Calculated properties

Formula  Space group  Case  Method  Result  observed
orthorhombic Mn2SO4  Pnma  -  PBE+U  magnetization M 0.00 μB per atom  -
alpha-GeTe  -  +1.5% equibiaxial strain in (0001)  PBEsol  computed E_g^dir 0.502 eV  -
GeSiO3  -  2D sheet  PBEsol  VBM depth below vacuum 5.91 eV  -
tetragonal Ga2AlPAs2  I-4m2  -  GFN1-xTB (tight binding)  elastic tensor component C44 39.11 GPa; Poisson's ratio ν_H in the Hill approximation 0.288; Vickers hardness H_V from an empirical formula 4.733 GPa; longitudinal sound speed in the polycrystalline material 4.981 km s⁻¹; transverse wave speed c_T in a polycrystalline solid 2.719 km s⁻¹; Debye temperature Θ_D from the average sound velocity 319.0 K  -
Pb2GeSn  P3m1  -  PBE  volume 36.7 Å^3/atom  -
orthorhombic VTiSi2  Cmmm  +1.5% uniaxial strain parallel to [001]  LDA  DOS within ~0.2 eV of E_F 0.639 states/eV per atom; E_strain 1.388 meV/atom; uniaxial normal stress (compression negative) 2.151 GPa  -
trigonal CdSiCS  P3m1  -  PW91  hole eff. mass (directional harmonic avg.) 0.467 m_0  -
TiO2(B)  C2/m  -  PBE  formation energy per atom -3.03 eV per atom  TiO2 (rutile, P42/mnm): formation enthalpy = -944.6 kJ/mol (298 K)
monoclinic MnZnTe3O8  C2  -  PBE+U  a-axis length 13.01 Å; lattice parameter b 5.394 Å; unit-cell edge length c 12.01 Å; lattice angle β of the conventional cell 98.80 degrees  -
monoclinic InGa2AlP4  Cm  strained +4.5% in shear between [010] and [001]  PBEsol  mean NN distance 2.371 Å; minimum distance from Al to its nearest neighbors 2.341 Å; distance from Al to its farthest first-shell neighbor 2.411 Å  -
Cu2AuIn  F-43m  -  SCAN  volume 15.3 Å^3/atom  -
ZrTa2TiSi4  Pmmm  -  r2SCAN  DOS within ~0.2 eV of E_F 0.423 states/eV per atom  -